[Boltzmann equation in PET-MAD, on a structure that the potential relaxed and DFT didn't] Ba3Ta2O7 (space group I4/mmm, tetragonal), temperature: 300: mean frequency-normalised phonon linewidth at 300 K from MLIP-based Boltzmann transport = 1.37 %, coherence fraction κ_C/κ_L at 300 K (MLIP, BTE) = 2.76 %, fraction of the scattering of heat-carrying phonons arising from four-phonon (4ph) processes at 300 K in a Boltzmann transport calculation with a machine learning interatomic potential (MLIP) = 5.3 %, phonon MFP at 50% of cumulative κ_L at 300 K from the Boltzmann transport equation with an MLIP = 25.2 nm
[Boltzmann equation in PET-OMat, on a structure that the potential relaxed and DFT didn't] inverse spinel diiron nickel tetraoxide (space group Imma, orthorhombic), temperature: 300: mean frequency-normalised phonon linewidth at 300 K from MLIP-based Boltzmann transport = 1.29 %, coherence fraction κ_C/κ_L at 300 K (MLIP, BTE) = 2.25 %, fraction of the scattering of heat-carrying phonons arising from four-phonon (4ph) processes at 300 K in a Boltzmann transport calculation with a machine learning interatomic potential (MLIP) = 3.9 %, phonon MFP at 50% of cumulative κ_L at 300 K from the Boltzmann transport equation with an MLIP = 123.9 nm
[Boltzmann equation in PET-MAD, on a structure that the potential relaxed and DFT didn't] RbSr(CO3)F (space group P-6m2, hexagonal), temperature: 300: mean frequency-normalised phonon linewidth at 300 K from MLIP-based Boltzmann transport = 15.75 %
[Boltzmann equation in PET-OMat, on a structure that the potential relaxed and DFT didn't] kagome-staircase nickel orthovanadate, temperature: 300: mean frequency-normalised phonon linewidth at 300 K from MLIP-based Boltzmann transport = 1.64 %, coherence fraction κ_C/κ_L at 300 K (MLIP, BTE) = 4.48 %, fraction of the scattering of heat-carrying phonons arising from four-phonon (4ph) processes at 300 K in a Boltzmann transport calculation with a machine learning interatomic potential (MLIP) = 3.5 %, phonon MFP at 50% of cumulative κ_L at 300 K from the Boltzmann transport equation with an MLIP = 48.8 nm
[Boltzmann equation in PET-MAD, on a structure that the potential relaxed and DFT didn't] Sc2GeSe (space group I4_1/amd, tetragonal), temperature: 300: mean frequency-normalised phonon linewidth at 300 K from MLIP-based Boltzmann transport = 0.80 %, coherence fraction κ_C/κ_L at 300 K (MLIP, BTE) = 4.00 %, fraction of the scattering of heat-carrying phonons arising from four-phonon (4ph) processes at 300 K in a Boltzmann transport calculation with a machine learning interatomic potential (MLIP) = 13.0 %, phonon MFP at 50% of cumulative κ_L at 300 K from the Boltzmann transport equation with an MLIP = 22.2 nm
[Boltzmann equation in PET-OMat, on a structure that the potential relaxed and DFT didn't] LiNiVO4 (lithium nickel vanadate) (space group P4_122, tetragonal), temperature: 300: mean frequency-normalised phonon linewidth at 300 K from MLIP-based Boltzmann transport = 3.45 %, coherence fraction κ_C/κ_L at 300 K (MLIP, BTE) = 14.34 %, fraction of the scattering of heat-carrying phonons arising from four-phonon (4ph) processes at 300 K in a Boltzmann transport calculation with a machine learning interatomic potential (MLIP) = 5.3 %, phonon MFP at 50% of cumulative κ_L at 300 K from the Boltzmann transport equation with an MLIP = 19.6 nm
[Boltzmann equation in PET-OMat, on a structure that the potential relaxed and DFT didn't] Mg30ZnNiO32 (space group P4/mmm, tetragonal), temperature: 300: mean frequency-normalised phonon linewidth at 300 K from MLIP-based Boltzmann transport = 0.95 %, fraction of the scattering of heat-carrying phonons arising from four-phonon (4ph) processes at 300 K in a Boltzmann transport calculation with a machine learning interatomic potential (MLIP) = 3.7 %, phonon MFP at 50% of cumulative κ_L at 300 K from the Boltzmann transport equation with an MLIP = 211.0 nm
[Boltzmann equation in PET-OMat, on a structure that the potential relaxed and DFT didn't] LiNi2O4 (space group Imma), temperature: 300: mean frequency-normalised phonon linewidth at 300 K from MLIP-based Boltzmann transport = 1.00 %, coherence fraction κ_C/κ_L at 300 K (MLIP, BTE) = 2.64 %, fraction of the scattering of heat-carrying phonons arising from four-phonon (4ph) processes at 300 K in a Boltzmann transport calculation with a machine learning interatomic potential (MLIP) = 2.5 %, phonon MFP at 50% of cumulative κ_L at 300 K from the Boltzmann transport equation with an MLIP = 54.6 nm